{"formula": "the gas-phase reaction RhCl(PF3)2 + H2 → RhH(PF3)2 + HCl", "xc": "ωB97M(2)//ωB97M-V", "remark": "not checked against measurements; the saddle lies below the separated products; oxidative addition wasn't searched", "ΔH^‡ at 298 K for one step, referenced to isolated reactants [kJ/mol]": 15.5}
{"formula": "the gas-phase reaction SiH2(NEt2)2 + HF → SiHF(NEt2)2 + H2", "xc": "PBE0-D3(BJ)", "remark": "not checked against measurements; the barrier from the reactants' complex may be much higher", "ΔH^‡ at 298 K for one step, referenced to isolated reactants [kJ/mol]": 89.8, "ΔS_act at 298 K, 1 bar (one step, reactants at infinite separation) [J/(mol K)]": -158}
{"formula": "gas-phase abstraction pathway from NbF5 + SiH3 to NbF4 + SiH3F", "xc": "r2SCAN-D4//ωB97X-D3(BJ)", "remark": "the same calculation in ωB97M-V missed its lab check on activation energies", "H(TS) − H(separated reactants) at 298 K on the doublet (S = 1/2) surface [kJ/mol]": -4.5}
{"formula": "gas-phase reaction SiEt4 + NH3 → SiEt3(NH2) + C2H6", "xc": "ωB97M-V//PBE0-D3(BJ)", "remark": "not checked against measurements; the barrier from the reactants' complex may be much higher", "ΔH^‡ at 298 K for one step, referenced to isolated reactants [kJ/mol]": 223.1, "one-step free-energy barrier at T = 298 K and p = 1 bar, measured from the isolated reactants [kJ/mol]": 267, "one-step free-energy barrier at T = 500 K and p = 1 bar, measured from the isolated reactants [kJ/mol]": 296, "one-step free-energy barrier at T = 700 K and p = 1 bar, measured from the isolated reactants [kJ/mol]": 324}
{"formula": "gas-phase reaction AsH2(OMe) → AsH + MeOH", "xc": "ωB97M-V//PBE0-D3(BJ)", "remark": "not checked against measurements; the products need a change of spin", "one-step enthalpic barrier at 298 K [kJ/mol]": 212.1, "Δ‡G (one step, 298 K, 1 bar) [kJ/mol]": 210, "Δ‡G (one step, 500 K, 1 bar) [kJ/mol]": 209, "Δ‡G (one step, 700 K, 1 bar) [kJ/mol]": 208}
{"formula": "gas-phase reaction Cu(dmap)2 + H2O → Cu(OH)(dmap) + Hdmap", "case": "dmap: 1-dimethylamino-2-propoxo", "xc": "ωB97M-V//PBE0-D3(BJ)", "remark": "not checked against measurements; the saddle lies below the separated products; the barrier from the reactants' complex may be much higher", "ΔH^‡ at 298 K for one step, referenced to isolated reactants [kJ/mol]": 1.5, "one-step free-energy barrier at T = 298 K and p = 1 bar, measured from the isolated reactants [kJ/mol]": 49, "one-step free-energy barrier at T = 500 K and p = 1 bar, measured from the isolated reactants [kJ/mol]": 82, "one-step free-energy barrier at T = 700 K and p = 1 bar, measured from the isolated reactants [kJ/mol]": 114}
{"formula": "gas-phase reaction Ga(iPr)3 + NH3 → Ga(iPr)2(NH2) + C3H8", "xc": "ωB97M(2)//PBE0-D3(BJ)", "remark": "not checked against measurements; the barrier from the reactants' complex may be much higher", "ΔH^‡ at 298 K for one step, referenced to isolated reactants [kJ/mol]": 61.8}
{"formula": "gas-phase reaction SiH3(NEtMe) → SiH4 + MeN=CHMe", "xc": "r2SCAN-D4//PBE0-D3(BJ)", "remark": "not checked against measurements", "one-step enthalpic barrier at 298 K [kJ/mol]": 277.2}
{"formula": "gas-phase reaction Ru(C2H5)Cp(CO)2 + cyclo[NHSiH2NHSiH2] → Ru(NHSiH2NHSiH2CH2CH3)Cp(CO)2", "case": "second reactant: a molecular model of a silazane ring of two Si; surface modeled: silicon nitride", "xc": "r2SCAN-D4//ωB97X-D3(BJ)", "remark": "not checked against measurements; a structure keeps a stray imaginary mode", "H(TS) − H(separated reactants) at 298 K on the singlet (S = 0) surface [kJ/mol]": 188.0}
{"formula": "the gas-phase reaction Ru(Me-amd)2(CO)2 → RuH(Me-amd)(CO)2 + CH3NC(CH3)NCH2", "case": "Me-amd: N,N'-dimethylacetamidinate", "xc": "r2SCAN-D4//PBE0-D3(BJ)", "remark": "the same calculation in ωB97M-V missed its lab check on main-group barriers; the saddle lies below the separated products; a bond opens before this saddle, over an unknown barrier", "enthalpy barrier at 298 K for one step [kJ/mol]": 113.9}
{"formula": "gas-phase reaction Ti(nPr)4 → TiH(nPr)3 + propene", "xc": "r2SCAN-D4//ωB97M-V", "remark": "not checked against measurements; the saddle lies below the separated products", "one-step enthalpic barrier at 298 K [kJ/mol]": 112.3}
{"formula": "gas-phase reaction W((CH3)3CN)2(N(CH3)2)2 → WH((CH3)3CN)2(N(CH3)2) + CH3NCH2", "xc": "r2SCAN+rVV10//PBE0-D3(BJ)", "remark": "the same calculation in ωB97M-V missed its lab check on main-group barriers", "enthalpy barrier at 298 K for one step [kJ/mol]": 198.9}
{"formula": "gas-phase ligand exchange Pt(acac)2 + BH3 → PtH(acac) + BH2OC(CH3)(CHC(CH3)(O))", "case": "acac: acetylacetonate", "xc": "PW6B95-D3(BJ)//ωB97X-D3(BJ)", "remark": "not checked against measurements", "H(TS) − H(separated reactants) at 298 K on the singlet (S = 0) surface [kJ/mol]": 21.6}
{"formula": "gas-phase reaction WOCl4 + SiH4 → W(O)HCl3 + SiH3Cl", "xc": "ωB97M-V//PBE0-D3(BJ)", "remark": "not checked against measurements", "ΔH^‡ at 298 K for one step, referenced to isolated reactants [kJ/mol]": 79.4, "one-step free-energy barrier at T = 298 K and p = 1 bar, measured from the isolated reactants [kJ/mol]": 120, "one-step free-energy barrier at T = 500 K and p = 1 bar, measured from the isolated reactants [kJ/mol]": 149, "one-step free-energy barrier at T = 700 K and p = 1 bar, measured from the isolated reactants [kJ/mol]": 177}
{"formula": "the gas-phase reaction Te(OMe)2 + NH3 → Te(NH2)(OMe) + MeOH", "xc": "ωB97M-V//PBE0-D3(BJ)", "remark": "not checked against measurements; the barrier from the reactants' complex may be much higher", "ΔH^‡ at 298 K for one step, referenced to isolated reactants [kJ/mol]": 72.5, "one-step free-energy barrier at T = 298 K and p = 1 bar, measured from the isolated reactants [kJ/mol]": 120, "one-step free-energy barrier at T = 500 K and p = 1 bar, measured from the isolated reactants [kJ/mol]": 152, "one-step free-energy barrier at T = 700 K and p = 1 bar, measured from the isolated reactants [kJ/mol]": 182}
{"formula": "the gas-phase reaction Ru(chd)(CO)2 + B(OH)(OSiH3)2 → RuH(OB(OSiH3)2)(chd)(CO)2", "case": "second reactant: a molecular model of boron's hydroxyl; surface modeled: silica; chd: 1,3-cyclohexadiene", "xc": "PBE0-D3(BJ)//ωB97X-D3(BJ)", "remark": "not checked against measurements", "H(TS) − H(separated reactants) at 298 K on the singlet (S = 0) surface [kJ/mol]": 79.4}
{"formula": "gas-phase reaction SnH3(hmds) → SnH2 + SiMe3(NHSiMe3)", "case": "hmds: bis(trimethylsilyl)amido", "xc": "ωB97M-V//PBE0-D3(BJ)", "remark": "not checked against measurements", "one-step enthalpic barrier at 298 K [kJ/mol]": 203.4, "Δ‡G (one step, 298 K, 1 bar) [kJ/mol]": 204, "Δ‡G (one step, 500 K, 1 bar) [kJ/mol]": 205, "Δ‡G (one step, 700 K, 1 bar) [kJ/mol]": 206}
{"formula": "gas-phase reaction Sn(OMe)2 → SnH(OMe) + HCHO", "xc": "ωB97M-V//PBE0-D3(BJ)", "remark": "not checked against measurements; the saddle lies below the separated products", "one-step enthalpic barrier at 298 K [kJ/mol]": 142.7, "Δ‡G (one step, 298 K, 1 bar) [kJ/mol]": 142, "Δ‡G (one step, 500 K, 1 bar) [kJ/mol]": 141, "Δ‡G (one step, 700 K, 1 bar) [kJ/mol]": 140}
{"formula": "the gas-phase reaction AlEt2Cl + H2O → AlEtCl(OH) + C2H6", "xc": "CCSD(T)//PBE0-D3(BJ)", "remark": "not checked against measurements; the reactants first form a complex; the barrier from the reactants' complex may be much higher", "ΔH^‡ at 298 K for one step, referenced to isolated reactants [kJ/mol]": -11.4}
{"formula": "gas-phase reaction SiMe3(OMe) + H2O → SiMe2(OH)(OMe) + CH4", "xc": "PBE0-D3(BJ)", "remark": "not checked against measurements; the barrier from the reactants' complex may be much higher", "ΔH^‡ at 298 K for one step, referenced to isolated reactants [kJ/mol]": 172.7, "ΔS_act at 298 K, 1 bar (one step, reactants at infinite separation) [J/(mol K)]": -155}
{"formula": "gas-phase reaction GaF3 + H2O → GaF2(OH) + HF", "xc": "r2SCAN-D4//PBE0-D3(BJ)", "remark": "not checked against measurements; the saddle lies below the separated products; the reactants first form a complex; the barrier from the reactants' complex may be much higher", "ΔH^‡ at 298 K for one step, referenced to isolated reactants [kJ/mol]": -43.9}
{"formula": "gas-phase reaction SiBr4 + NH3 → SiBr3(NH2) + HBr", "xc": "ωB97M-V//PBE0-D3(BJ)", "remark": "not checked against measurements; the barrier from the reactants' complex may be much higher", "ΔH^‡ at 298 K for one step, referenced to isolated reactants [kJ/mol]": 56.6, "one-step free-energy barrier at T = 298 K and p = 1 bar, measured from the isolated reactants [kJ/mol]": 99, "one-step free-energy barrier at T = 500 K and p = 1 bar, measured from the isolated reactants [kJ/mol]": 128, "one-step free-energy barrier at T = 700 K and p = 1 bar, measured from the isolated reactants [kJ/mol]": 158}
{"formula": "oxidative addition of NH3 to Rh(acac)(CO) to form RhH(acac)(NH2)(CO) in the gas phase", "case": "acac: acetylacetonate", "xc": "ωB97M-V//ωB97X-D3(BJ)", "remark": "this method missed its lab check on activation energies", "H(TS) − H(separated reactants) at 298 K on the singlet (S = 0) surface [kJ/mol]": 1.9}
{"formula": "protonolysis reaction SiH(CH3)3(g) + HCl(g) → SiCl(CH3)3(g) + H2(g)", "xc": "ωB97M-V//ωB97X-D3(BJ)", "remark": "this method missed its lab check on activation energies", "H(TS) − H(separated reactants) at 298 K on the singlet (S = 0) surface [kJ/mol]": 123.5}